Calculated properties

N12 run on AlCoRhNi intermetallic in Pmmm, #47 (remark: doubtful: the cell and its end members may not have kept one structure) finished: mixing energy relative to AlCo₂Ni and AlRh₂Ni in the P4/mmm structure = 44.02 meV per atom